Simulation summary

We ran WC on Rh2ZnMg (P4/mmm, No. 123) and found that its electronic density of states near the Fermi level (within about 0.2 eV) is 0.760 states/eV per atom and its mean Fermi velocity ⟨vF⟩ is 4.417 10⁵ m/s.